Q: What does r²SCAN+rVV10 give for Sr3Al2Bi4 (space group C2/c)?
A: The bulk modulus K is 35 GPa.

Q: What does DFT (r2SCAN) give for K4MgW3O12 (space group P-1)?
A: The bulk modulus K is 27 GPa.